PBEsol on r2SCAN+rVV10 geometries predicts that an unsupported (111) nanosheet comprising 5 cationic layers of orthorhombic Pbcn-ZrO₂ (planes indexed using lattice constants 5.0, 5.6, 5.2 Å, after adsorption of 2 H₂O on each face of the 48 Å² cell) (remark: the same calculation in r2SCAN+rVV10 missed its lab check; the Pbcn crystal isn't quite a minimum; it may have no barrier to the lower form; only metastable) has a surface energy σ (mean of both faces, relative to the crystal and free H2O at 0 K) of 0.16 J m-2 and a total-energy change on adsorption per H₂O added to the pristine slab (negative if stabilizing) of -1.631 eV.
one-shot HSE06 on r2SCAN+rVV10 orbitals and geometries gives a free-standing (101) film of 8 cation layers cut from polar orthorhombic (Pca21) Hf0.5Zr0.5O2 (polar axis c, Hf and Zr in alternate planes, with 1 × (O replaced by N on the positive face and O replaced by F on the negative face) per 37 Å² cell) (remark: not checked against measurements) a surface energy σ (mean of both faces, relative to the crystal and free HF and NH3 and H2O at 0 K) of 1.72 J m-2, an energy relative to the bulk monoclinic (P21/c) phase and free HF and NH3 and H2O at 0 K of 560.5 meV per cation, a bulk energy of the parent phase with respect to monoclinic P21/c bulk of 66.1 meV per cation, an energy change from the bare film (per pair of charges put on the faces, taking up HF and NH3 and giving off H2O, negative if favorable) of -0.374 eV and an ionisation potential shift relative to the clean slab (measured from the bulk valence band maximum, averaged over the two faces) of 0.46 eV.
r2SCAN+rVV10//rev-vdW-DF2 predicts that the (311) facet of PtAl₂ (platinum dialuminide) (space group Fm3̄m, cubic) (outer planes as cut: Pt/Al/Al/Pt at depths of 0.0/0.4/1.3/1.8 Å) (remark: not checked against measurements) has a surface energy σ (at mid-range chemical potentials) of 2.15 J m-2.
LDA on r2SCAN+rVV10 geometries gives an unsupported (100) nanosheet comprising 8 cationic layers of c-HfO₂ (Fm-3m) (uncovered surfaces, symmetry kept fixed) (remark: not checked against measurements; keeps its phase only while its symmetry is held) a surface energy σ (mean of both faces) of 2.76 J m-2, a relative energy with the bulk monoclinic (P21/c) phase set to zero of 712.5 meV per cation and a size of the vacuum-level shift from one face to the other of 0.00 eV.
rev-vdW-DF2 predicts that the (131) facet of ZrSi₂ (zirconium disilicide) (space group Cmcm, orthorhombic) (outer planes as cut: Zr/Si/Si/Zr at depths of 0.0/0.1/1.9/2.0 Å, axes: 3.7 × 14.8 × 3.7 Å) (remark: not checked against measurements) has a surface energy σ (at mid-range chemical potentials) of 2.39 J m-2, a surface energy σ (Si-poor limit) of 2.37 J m-2 and a surface energy σ (Si-rich limit) of 2.41 J m-2.
LDA on r2SCAN+rVV10 geometries predicts that a substrate-free film of 12 cation planes cut parallel to (100) from a halite-type AlN crystal (Fm-3m) (uncovered surfaces) (remark: not checked against measurements) has a surface energy σ (mean of both faces) of 1.71 J m-2, an energy above the bulk wurtzite phase (P63mc) of 332.3 meV per cation, an energy of the crystal that it was cut from relative to the bulk wurtzite (P63mc) phase of 188.1 meV per cation and a size of the vacuum-level shift from one face to the other of 0.00 eV.
r2SCAN on r2SCAN+rVV10 geometries gives a free-standing (100)-oriented anatase TiO₂ film (I41/amd, 8 cation layers thick) ((2×1) cell, 4 HCl(ads)/72 Å² on each side) (remark: not checked against measurements) a surface energy σ (mean of both faces, relative to the crystal and free HCl at 0 K) of -0.20 J m-2 and a total-energy change on adsorption per HCl added to the pristine slab (negative if stabilizing) of -1.108 eV.
r2SCAN on r2SCAN+rVV10 geometries gives a β-Ga₂O₃(2̄01) slab in vacuum (6 cation layers, bulk space group C2/m) (indexed using lattice parameters 12.2, 3.0 and 5.8 Å, 2×1 simulation cell, 1 H₂O per 45 Å² added to each of the two surfaces) (remark: the same calculation in r2SCAN+rVV10 missed its lab check) a surface energy σ (mean of both faces, relative to the crystal and free H2O at 0 K) of 0.52 J m-2 and a total-energy change on adsorption per H₂O added to the pristine slab (negative if stabilizing) of -1.557 eV.
r2SCAN+rVV10//rev-vdW-DF2 predicts that the (201) facet of TiSi (titanium monosilicide) (space group Pnma, orthorhombic) (outer planes as cut: TiSi/Ti/Ti/TiSi at depths of 0.0/0.6/0.7/1.3 Å, axes: 6.5 × 3.6 × 5.0 Å) (remark: not checked against measurements) has a surface energy σ (at mid-range chemical potentials) of 3.01 J m-2.